Computed values

PET-MAD-S 1.6 (machine-learned potential) gives PoCl2 in Fm-3m, cubic (remark: without LO-TO splitting) an ω_max(Γ) of 35 cm^-1.